Simulation summary

crystal, space group, theory, theoretical Eg [eV]
cubic magnesium sulphide, "F-43m, cubic", GW (G0W0@r²SCAN), 5.59